First-principles data

BaAg2SnSe2S2 [C2]; r2SCAN+rVV10; rms displacement at 298 K (Sn, a): 0.108 Å; rms displacement at 298 K (Sn, b): 0.111 Å; rms displacement at 298 K (Sn, c): 0.102 Å; rms displacement at 298 K (Se, a): 0.124 Å; rms displacement at 298 K (Se, b): 0.118 Å; rms displacement at 298 K (Se, c): 0.115 Å